Simulation summary

Calculations on K4Ti4OBr12 (space group C2/m) with r²SCAN+U+rVV10 yield an energy separation to the next valence band of the same spin of 0.22 eV.
With r²SCAN+U+rVV10, we obtain for KMnCrCl5 (space group C2/c) a mean Bader basin volume V_Bader of K of 21.4 Å³, a mean Bader basin volume V_Bader of Mn of 14.0 Å³, a mean Bader basin volume V_Bader of Cr of 12.0 Å³ and a mean Bader basin volume V_Bader of Cl of 31.9 Å³.
With r²SCAN, we obtain for GaGePd (space group #216) a Pd 4d partial density of states at the Fermi level per eV per Pd atom of 0.13, a Ga 4s partial density of states at the Fermi level per eV per Ga atom of 0.046, a Ga 4p partial density of states at the Fermi level per eV per Ga atom of 0.24, a Ge 4s partial density of states at the Fermi level per eV per Ge atom of 0.041 and a Ge 4p partial density of states at the Fermi level per eV per Ge atom of 0.39.
With r²SCAN+rVV10, we obtain for At2Cl2Cs2Pb (space group #139) a 5p-projected electron count per Cs site in the occupied bands of 6.0, a VBM-referenced center of mass of the occupied Cs 5p partial DOS of -7.68 eV, a 6s-projected electron count per Pb site in the occupied bands of 1.9, a VBM-referenced center of mass of the occupied Pb 6s partial DOS of -6.84 eV, a 6p-projected electron count per Pb site in the occupied bands of 1.5 and a 6p-projected electron count per At site in the occupied bands of 5.5.
With r²SCAN, we obtain for wurtz-stannite copper zinc silicon sulfide an elastic stiffness constant C11 of 138 GPa, an elastic stiffness constant C12 of 64.8 GPa, an elastic stiffness constant C13 of 50.1 GPa, an elastic stiffness constant C22 of 135 GPa, an elastic stiffness constant C23 of 51.0 GPa and an elastic stiffness constant C33 of 177 GPa.
With r²SCAN, we obtain for CaIrRh (space group #74) a CIELAB lightness L* of 87, a color coordinate a* of 2, a CIELAB yellow-blue coordinate b* of 1 and a chroma C* of 2.
Calculations on Ir3SrZn2 (space group #191) with r²SCAN yield a modulus of the zinc nuclear quadrupole coupling e²Qq/h of 28.4 MHz and a highest nuclear quadrupole resonance frequency of zinc of 8.51 MHz.
With r²SCAN, we obtain for ordered Sr0.5Ca1.5Ga (space group #26) a Sr 4d partial density of states at the Fermi level per eV per Sr atom of 0.57, a Ca 3d partial density of states at the Fermi level per eV per Ca atom of 0.44, a Ga 4s partial density of states at the Fermi level per eV per Ga atom of 0.007 and a Ga 4p partial density of states at the Fermi level per eV per Ga atom of 1.24.
With r²SCAN+rVV10, we obtain for C10H14O3Se (space group #2) a 4p-projected electron count per Se site in the occupied bands of 4.1 and a VBM-referenced center of mass of the occupied Se 4p partial DOS of -1.57 eV.
Calculations on GeIn3Pt12 (space group #123) with r²SCAN yield a minimum platinum–germanium bond distance d_min of 2.76 Å, a shortest Pt–Pt bond length of 2.76 Å and a minimum platinum–indium bond distance d_min of 2.82 Å.
Calculations on YScTe3 (space group P21/m) with r²SCAN+rVV10 shifted to the HSE06 gap yield a calculated absorption onset relative to the band gap of 0.55 eV, an optical absorption edge at 10 μm⁻¹ (direct transitions only) of 1.83 eV, an α_direct at λ = 589 nm of 14 per μm and a photovoltaic efficiency limit of a 0.5 μm film from direct optical transitions of 22.0 %.
With r²SCAN+U, we obtain for AlTaVO6 (space group P42nm) a hydrostatic pressure coefficient of the energy gap of 0.0 meV/GPa, a calculated volumetric deformation potential of the energy gap of 0.00 eV, a calculated logarithmic volume derivative of the minimum direct bandgap of 0.01 eV, a normalized volume derivative of the magnetic moment, (V/M)(dM/dV) of 0.46 and a B of 247 GPa.
With r²SCAN, we obtain for C6ScTa5 (space group #12) an optical dielectric constant (real part, 633 nm) of -4.3 and an imaginary permittivity ε″ at 633 nm of 7.3.
With r²SCAN, we obtain for AlCeNi4 (space group #65) a width of the hyperbolic region of 0.00 eV and a mean imaginary dielectric constant ε₂ due to interband transitions at wavelengths of 800 to 2500 nm of 53.
Calculations on Y8SnBi3Te4 (space group R-3m) with r²SCAN+rVV10 yield a plasma energy of 4.01 eV, a root-mean-square Fermi velocity of 7.58 ×10⁵ m/s, a ρ·λ of 23.5 ×10⁻¹⁶ Ω m², a ħω_p,min of 4.00 eV, a largest principal plasma frequency of 4.03 eV and a ρ × λ (best axis) of 23.3 ×10⁻¹⁶ Ω m².
With r²SCAN, we obtain for Au2Ga6Pd (space group #71) an elastic stiffness constant C11 of 115 GPa, an elastic stiffness constant C12 of 75.2 GPa, an elastic stiffness constant C13 of 62.0 GPa, an elastic stiffness constant C22 of 102 GPa, an elastic stiffness constant C23 of 76.3 GPa and an elastic stiffness constant C33 of 113 GPa.